Computed values

compound & symmetry & case & theory & remark & result \\
\hline
VRh₈ & I4/mmm, no. 139 & - & WC & doubtful: it includes the strain energy of another functional's geometry & energy of formation -0.2 eV/atom \\
RbCl₃ & P1̄, no. 2 & Se_{Cl} defect (site 2 of 3), 1 of 18 replaced & r2SCAN+D3(BJ)-ATM & - & net spin moment of the cell 1 μB; largest spin moment on one atom 0.453 μB \\